compound  space group  method  theoretical lowest direct bandgap including spin-orbit interaction [eV]
CsPaH2Br8  P-1, triclinic  r²SCAN+rVV10  2.09